DFT results

ωB97X-D3(BJ) run on gaseous TiCpH3⁻, doublet, anion of: (cyclopentadienyl)trihydridotitanium finished: smallest H–Ti–H bond angle = 99 degrees, largest ∠H–Ti–H = 110 degrees